r2SCAN meta-GGA gives a (110) slab of B2 NdCd a surface energy σ of 0.88 J/m2.
r2SCAN meta-GGA predicts that Ti6NbRh5 (space group Immm) has a ΔE_f of -0.73 eV atom⁻¹.
r2SCAN+rVV10 predicts that Sc3Se4 (space group C2/m) has a theoretical density of 4.74 g/cm³, a decomposition energy ΔE_d (compound minus competing phases) of -11 meV per atom, a cohesive energy E_c of 5.33 eV atom⁻¹ and a N(E_F) of 0.33 per eV per atom.
r2SCANh gives LuAl3C3 (space group P63/mmc) a ΔE_f of -0.49 eV atom⁻¹.
HSE06 hybrid DFT gives Sr3ZnTa2O9 (space group P-3m1) a calculated E_g^dir of 5.29 eV.
r2SCAN+rVV10 gives TiW2O8 (space group P-3m1) a wavenumber of the lowest optical phonon at the Γ point of -12 cm^-1, a maximum zone-center phonon frequency with LO-TO splitting of 1064 cm^-1 and an out-of-plane static dielectric constant of 7.07.
the study of a molecule's splitting in DFT (RPBE, on a path from the gas that only a learned potential relaxed) predicts that a (0001) slab of TiNb4S8 (space group P63/mmc) (remark: on (0001)) has an E_a(CO2(g) dissociative adsorption, RPBE) of 0.00 eV.
r2SCAN meta-GGA predicts that LiGe3P3 (space group Pbam) has a net spin moment of 0.00 μB/atom.
r2SCAN meta-GGA predicts that Ta6V3Ni3C2 (space group Imm2) has a cell volume per atom of 13.5 Å³/atom.
derived from a search for surface states (r2SCAN) gives Cu2HgSiS4 (space group Pmn21) (remark: may differ on a face or cut of like energy) a fraction of the bulk semilocal band gap retained at the surface of 98 %.
r2SCAN meta-GGA gives TbPt2In (space group Pnma) (remark: 4f moments left out) a net spin moment of 0.00 μB/atom.
r2SCAN+rVV10 predicts that 1T-ZrS2 has an elastic shear modulus of 26 GPa and a Young's modulus E of 63 GPa.